When a substitutional Pt impurity at the Ni site in Zn5NiPd (P4/mmm, tetragonal) (site fraction 1/4) is calculated with GGA-PBEsol, the unit cell dimension a is 4.188 Å, the lattice constant c is 5.717 Å, the ⟨d⟩ from the doped site to its 8 NNs is 2.525 Å and the relative variation of the volume per atom is 2.493 %.

When the (001) surface plane of americium phosphide (Fm-3m, cubic) (film thickness 11.2 Å) is calculated with GGA-PBEsol (remark: doubtful), the DOS within ~0.2 eV of E_F is 1.528 states/eV per atom.